Computed values

ZrCo₃B₂ in #191 was studied in OFR2, where its density of states within about 0.2 eV of the Fermi energy equals 0.526 states/eV per atom.